Computed values

SnTiPbO₆ [P2₁/c]
functional: r2SCAN+rVV10
shear modulus G: 77 GPa
elastic modulus (E): 202 GPa